DFT results

According to LDA, ScCrIr6 (space group P4/mmm) has an elastic constant C33 of 510.1 GPa, an elastic constant C44 of 259.8 GPa, a Poisson's ratio (Hill average) of 0.257, a longitudinal speed of sound in a polycrystal of 5.566 km/s, a transverse speed of sound in a polycrystal of 3.182 km/s and an elastic Debye temperature of 438.6 K.
At the GW (G0W0 from r2SCAN) level, orthorhombic LiNaBi2Te4 (space group Imma) (Imma order with 46% unlike pairs) shows a theoretical band gap of 1.81 eV.
According to r2SCAN, Fe2Cu4InGa (space group P4/mmm) (on the lattice of Fe2Rh4InGa) has a density of states within about 0.2 eV of the Fermi level of 0.667 states/eV per atom, a spin polarisation near the Fermi level of -62.60 % and a largest spin moment on one atom of 3.045 μB.
At the r2SCANh level, calcium ferrite-type CaAl2O4 (+3% biaxial strain in the (001) plane, other dimensions held) shows a theoretical band gap of 6.52 eV.
According to PET-MAD-S 1.6 (machine-learned potential), K3AsS4 (space group I-43m) has an elastic constant C11 of 41.17 GPa, an elastic constant C12 of 7.12 GPa and an elastic constant C44 of -5.18 GPa.
At the LDA level, rhombohedral Co2PtAl4 (space group R-3m) (R-3m order with 50% unlike pairs) shows a density of states within about 0.4 eV of the Fermi level of 0.472 states/eV per atom.
At the HSE06 level, rhombohedral ZnInPTe (space group R3m) (remark: doubtful: it includes the strain energy of another functional's geometry) shows a formation energy of -0.45 eV/atom.
According to r2SCAN, tetragonal Ni7GaAs2 (space group I4/mmm) (-1% biaxial strain in the (001) plane) has a strain normal to the (001) plane of 1.335 %.
At the mTASK level, trigonal Cd6S2SeTe3 (space group P3m1) (+2% uniaxial strain along [0001], other dimensions held) shows a theoretical smallest direct gap of 1.496 eV.
At the HSE06+D3 level, triclinic C6H16Ga2Cl4N2 (space group P-1) shows a density of 1.904 g/cm³, a mean distance to the nearest neighbour of 1.318 Å, a lattice constant a of 6.762 Å, a lattice constant b of 7.361 Å, a lattice constant c of 8.117 Å and a mean distance from the Ga site to its 4 nearest neighbours of 2.071 Å.
According to HSE06+BSE, C2H8FN4O4P (space group Cc) (-1.6% uniaxial strain along [001]) has a binding energy of the lowest direct exciton of 2.996 eV, an energy of the lowest bright exciton of 4.812 eV and a refractive index at 589 nm with excitons of 1.699.
According to LDA, cubic Mn2CoGe (space group F-43m) (at 12 GPa) has a density of states within about 0.2 eV of the Fermi level of 0.867 states/eV per atom, a mean Fermi velocity of 1.348 10⁵ m/s, a spin polarisation near the Fermi level of 84.76 % and a largest spin moment on one atom of 2.318 μB.